DFT results

Crystal; Symmetry; Functional; Imaginary part of the dielectric constant due to interband transitions at 3 eV; Imaginary part of the dielectric constant due to interband transitions at 5 eV
SrPdCuZn; #160; r2SCAN; 5.2; 3.2